Calculated properties

## Ca2CrP3 in P-1
r²SCAN results
bulk modulus: 52 GPa

## ScPd2Sb in Fm-3m
MACE-MPA-0 (machine-learned potential) results
remark: doubtful: the cell is unstable against strain in DFT
bulk modulus: 117 GPa

## BaPbBr in R-3m
SevenNet-0+D3(BJ) (machine-learned potential) results
bulk modulus: 27 GPa

## MgLa2Li3Al4 in P-4m2
HSE06 results
bulk modulus: 43 GPa